First-principles data

[r²SCAN] FeRu2B [P63/mmc]: density = 9.56 g/cm³, energy above competing phases = 111 meV/atom, cohesive energy = 5.93 eV/atom, states at Fermi level = 0.58 per eV per atom
[r2SCAN+rVV10] LaCrNbO7 [P-1], ISPIN = 1: density = 4.66 g/cm³, cohesive energy = 6.27 eV/atom
[r²SCAN] HfCo3B2 [P6/mmm]: shear modulus = 176 GPa, Young's modulus = 435 GPa
[r²SCAN] Ba3WAs4 [P-421c]: magnetic moment = 0.0 μB/atom
[r2SCAN+U] NiCr2GeO6 [R3]: volume = 10 Å³/atom
[r2SCAN+rVV10] TaO2(NO3) [Pnma]: calculated least direct gap = 3.74 eV
[r²SCAN] BiRh2IrO6 [Cmmm]: bulk modulus = 216 GPa
[r²SCAN] SrFe6Sb [P-6m2]: calculated band gap = 0.0 eV
[r²SCAN] SrSc2TiS6 [R-3]: formation energy = -2.0 eV/atom
[r²SCAN] Ba4TaV3O12(121) surface [Immm]: surface energy = 1.0 J/m2
[r2SCAN+rVV10] BiSiSe3 [R-3]: magnetic moment = 0.0 μB/atom
[r2SCAN+rVV10] Sc2TaS5 [P-1]: volume = 21 Å³/atom